When a Ga atom (bonded to 4 O at 1.80 to 1.91 Å) in a-InGaZnO4 (no defects, quench #2) is calculated with r2SCAN with semicore states (remark: such values missed their lab check; a learned potential made the glass), the gallium-71 quadrupolar coupling C_Q is 30.0 MHz.
When a Ga atom (bonded to 4 O at 1.82 to 1.88 Å) (the higher in coupling of 2 such) in a-In–Ga–Zn–O with cation ratio In:Ga:Zn = 2:3:1 (no defects, quench #1) is calculated with r2SCAN with semicore states (remark: such values missed their lab check; a learned potential made the glass; the sign means little, as η is near 1), the gallium-71 quadrupolar coupling C_Q is 16.3 MHz.